Computed values

r²SCAN predicts that intermetallic Pd₃Au₃Sn₂ (#166) (at the lattice parameters of Co₃Au₃Sn₂) has a ⟨dNN⟩ of 2.633 Å and a mean first-shell distance at the Pd site of 2.780 Å.
PBEsol predicts that strontium cobalt iridium oxide (Sr₃CoIrO₆) (#167) ((0001) in-plane biaxial strain of +4.5%, no out-of-plane cell relaxation) has a ⟨dNN⟩ of 2.180 Å, a shortest O nearest-neighbour distance of 2.039 Å and a longest O bond length in the first coordination shell of 2.177 Å.
PBE predicts that calcium tin oxide (CaSnO₃) (#221) (at the lattice parameters of SrSnO₃) has a ⟨dNN⟩ of 2.226 Å and a ⟨d⟩ from the Ca site to its 12 NNs of 2.908 Å.
PBE predicts that a sheet of BiAsSeTe2 (on the lattice of BiInSeTe2) has a ⟨dNN⟩ of 2.970 Å, a thickness t measured between outermost atomic centres of 6.787 Å and a ⟨d⟩ from the As site to its 6 NNs of 2.917 Å.
PBEsol predicts that Sn₂Si₆C₇Ge (#156) ((0001) in-plane biaxial strain of -3%, no out-of-plane cell relaxation) has a ⟨dNN⟩ of 1.914 Å, a shortest Si nearest-neighbour distance of 1.828 Å and a longest Si bond length in the first coordination shell of 1.922 Å.
PBE predicts that ScTaN₂F₂ (#115) (at the lattice parameters of YTaN₂F₂) has a ⟨dNN⟩ of 2.044 Å and a ⟨d⟩ from the Sc site to its 4 NNs of 2.034 Å.
PBEsol gives hafnium zirconium oxide (HfZrO₄) (#115) (at the lattice parameters of HfTiO₄) a ⟨dNN⟩ of 2.047 Å and a ⟨d⟩ from the Zr site to its 4 NNs of 2.053 Å.
PBE predicts that strontium hafnium tin oxide (Sr₃Hf₂SnO₉) (#123) ([110], [001] shear strain component = +5.4%) has a ⟨dNN⟩ of 2.219 Å, a shortest O nearest-neighbour distance of 2.046 Å and a longest O bond length in the first coordination shell of 2.069 Å.
PBE predicts that intermetallic V₃Cr₃Ga₂ (#25) ([001], [010] shear strain component = +2.25%) has a ⟨dNN⟩ of 2.375 Å, a shortest Cr nearest-neighbour distance of 2.238 Å and a longest Cr bond length in the first coordination shell of 2.915 Å.
r²SCAN predicts that Co4GeSi3 (R3) (+2% uniaxial strain along [11-20], other dimensions held) has a ⟨dNN⟩ of 2.315 Å, a shortest Ge nearest-neighbour distance of 2.344 Å and a longest Ge bond length in the first coordination shell of 2.808 Å.
PBE predicts that scandium indium nitride (ScInN₂) (#166) (under uniaxial strain of +3% in the [0001] direction, other dimensions fixed) has a ⟨dNN⟩ of 2.315 Å, a shortest In nearest-neighbour distance of 2.361 Å and a longest In bond length in the first coordination shell of 2.367 Å.
LDA predicts that a sheet of GeSb2S4 has a ⟨dNN⟩ of 2.614 Å, a thickness t measured between outermost atomic centres of 9.711 Å, an a-axis lattice constant of 3.769 Å and a mean first-shell distance at the S site of 2.721 Å.
r²SCAN predicts that IrCoGeSi (#4) (under uniaxial strain of +2% in the [001] direction, other dimensions fixed) has a ⟨dNN⟩ of 2.314 Å, a shortest Si nearest-neighbour distance of 2.290 Å and a longest Si bond length in the first coordination shell of 3.129 Å.
r²SCAN+rVV10 gives graphite (C) (P63/mmc) (+3% biaxial strain in the (0001) plane, other dimensions held) a ⟨dNN⟩ of 1.460 Å, a shortest C nearest-neighbour distance of 1.460 Å and a longest C bond length in the first coordination shell of 1.460 Å.
PBE predicts that lithium indium gallium selenide (Li₄In₃GaSe₈) (#160) ((0001) in-plane biaxial strain of +1%, no out-of-plane cell relaxation) has a ⟨dNN⟩ of 2.505 Å, a shortest Ga nearest-neighbour distance of 2.332 Å and a longest Ga bond length in the first coordination shell of 2.589 Å.
PBEsol gives nickel cobalt silicide (NiCo₂Si₃) (#123) (at the lattice parameters of RuCo₂Si₃) a ⟨dNN⟩ of 2.428 Å and a ⟨d⟩ from the Ni site to its 14 NNs of 2.610 Å.